Computed values

[r²SCAN] Mg10 N1(10-11) surface [R-3m]: E_surf = 0.78 J m⁻²
[r²SCAN] Sr2GaNbO6 [Fm-3m], (210) surface: E_surf = 1.40 J m⁻²
[r2SCAN+rVV10] Ni1 O3 Sn1(10-17) surface [R-3]: E_surf = 1.40 J m⁻²
[r2SCAN+rVV10] CsW(O2)F5 [C2], (111) surface: E_surf = 0.21 J m⁻²
[r²SCAN] TbIn3F6 [R3], (10-11) surface (remark: perhaps lowered by a distortion): E_surf = 0.05 J m⁻²
[r²SCAN] ZrTa4N6 [P6322], (11-20) surface: E_surf = 2.44 J m⁻²
[r²SCAN] calcium-ferrite-type CaGa2O4(100) surface: E_surf = 1.30 J m⁻²
[r²SCAN] YCoC [P42/mmc], (101) surface: E_surf = 1.86 J m⁻²
[r²SCAN] Sc4Ga4Ti7GeNb4Sb4O48 [Cm], (110) surface: E_surf = 1.11 J m⁻²
[r2SCAN+rVV10] Sb1 Sc2 Te1(10-10) surface [P63/mmc]: E_surf = 0.88 J m⁻²
[r2SCAN+rVV10] Ba1 Li2 Se4 Si1(100) surface [I-42m]: E_surf = 0.54 J m⁻²
[LDA] Pd7 Zn3(103) surface [P4/mmm]: E_surf = 1.96 J m⁻²